Computed values

1. monoclinic AgCsO₂ (space group C2/c): r2SCAN meta-GGA (remark: without LO-TO splitting) highest Γ-point phonon frequency 592 cm^-1
2. orthorhombic RhNb (space group Cmmm): HSE06 hybrid DFT calculated E_g 0.00 eV [lab value: RhNb (L1_0, P4/mmm): band gap 0 eV (a metal, no gap)]
3. tetragonal Ga₄Cu₂Fe (space group I4/mmm): PET-OMat-S (machine-learned potential) Voigt–Reuss–Hill shear modulus 43.60 GPa, Hill-averaged Young's modulus 115.0 GPa, second-order elastic constant C11 182.2 GPa, second-order elastic constant C12 35.66 GPa, second-order elastic constant C13 91.14 GPa, second-order elastic constant C33 159.1 GPa
4. ScInGaN3 (space group P3m1), +1.5% uniaxial strain along [0001], other dimensions held: PBE0 calculated minimum vertical band gap 3.385 eV